Computed values

Formula; Symmetry; System; Functional; Result
Be4Cl3F5; P1; -; HSE06; theoretical Eg 7.70 eV
SrSbO2I; Cmcm, #63; -; HSE06; net magnetization 0.00 μB per atom
SrAuP; P63/mmc; -; HSEsol; formation energy from the elements -1.00 eV/atom
Pd7GdB2; C222, #21; -; r²SCAN; formation energy from the elements -0.40 eV/atom
Sn2Cd3K2; I2_13, #199; no spin; r²SCAN; formation energy from the elements -0.07 eV/atom
CoSbAs; P2_1/c, #14; -; PBE; net magnetization 0.00 μB per atom
Cu2CaS2; Pnnm, #58; -; r²SCAN; formation energy from the elements -1.07 eV/atom
VFe2S4; Pc, #7; -; r²SCAN+rVV10; "maximum local moment m_max 3.42 μB; net magnetization 0.00 T"